Compound, Case, Method, Remark, Result
α-cristobalite SiO2(101) surface with 4.9 single silanol groups/nm², "reaction O-AlMeCl* + N2H4 → O-AlCl(NHNH2)* + CH4 (co-reactant's ligand exchange; following O-H* + AlMe2Cl → O-AlMeCl* + CH4; the grafted Al is bonded to one O and one OH of the surface), cell area 1.63 nm²", HSE06-D3(BJ)//r2SCAN+rVV10, not checked against measurements; includes a rearrangement of the surface, ΔE_ads of the pre-reaction complex (negative when bound) -1.30 eV
(100) germanium with a 2×1 dimer reconstruction and every dimer atom singly Br-terminated, "etch step (*Ge)2(*GeBr)GeBr + HF(g) → (*Ge)2(*GeBr)GeF + HBr(g) (HF replacing Br), cell area 1.28 nm²", HSE06-D3(BJ)//r2SCAN+rVV10 with a CCSD(T) cluster correction, not checked against measurements, ΔE_ads prior to reaction (< 0 when bound) -0.14 eV; ΣE(isolated products) − ΣE(isolated reactants) 0.65 eV; reaction energy before product desorption (relative to isolated reactants) 0.41 eV; desorption energy of the gas-phase product 0.24 eV